First-principles data

With PET-OMat-S (machine-learned potential), we obtain for Hf₃ZrPd₄Ge₄ (hafnium zirconium palladium germanide) in Cm (+1% axial strain in the [100] direction) a volume of 18 Å³/atom.